Calculated properties

## Sc2IrCu (Fm-3m)
PET-OMAD-S (machine-learned potential) results
longitudinal speed of sound in a polycrystal: 4.689 km/s
transverse speed of sound in a polycrystal: 2.340 km/s
elastic Debye temperature: 308.2 K

## SrSnSe2 (Pmc21, no. 26)
r²SCAN results
longitudinal speed of sound in a polycrystal: 3.413 km/s
transverse speed of sound in a polycrystal: 1.878 km/s
elastic Debye temperature: 200.1 K

## Ti6In2O (Fm-3m, no. 225)
PBEsol results
longitudinal speed of sound in a polycrystal: 5.849 km/s
transverse speed of sound in a polycrystal: 3.019 km/s
elastic Debye temperature: 402.4 K

## Au4MnGa (Cmmm)
r²SCAN results
longitudinal speed of sound in a polycrystal: 3.225 km/s
transverse speed of sound in a polycrystal: 1.174 km/s
elastic Debye temperature: 155.1 K

## LiNbIrGa (F-43m, no. 216)
PET-OMAD-S (machine-learned potential) results
longitudinal speed of sound in a polycrystal: 4.866 km/s
transverse speed of sound in a polycrystal: 2.454 km/s
elastic Debye temperature: 338.1 K

## YSi3 (Pm-3m)
MACE-MPA-0 (machine-learned potential) results
longitudinal speed of sound in a polycrystal: 5.939 km/s
transverse speed of sound in a polycrystal: 2.613 km/s
elastic Debye temperature: 335.2 K

## LiNbIrAl (P-42m, no. 111)
PBEsol results
longitudinal speed of sound in a polycrystal: 5.594 km/s
transverse speed of sound in a polycrystal: 3.093 km/s
elastic Debye temperature: 420.3 K

## MnCo2In (Fm-3m, no. 225), on the lattice of MnCo2Al
HSE06 results
remark: doubtful
longitudinal speed of sound in a polycrystal: 5.457 km/s
transverse speed of sound in a polycrystal: 3.060 km/s
elastic Debye temperature: 426.4 K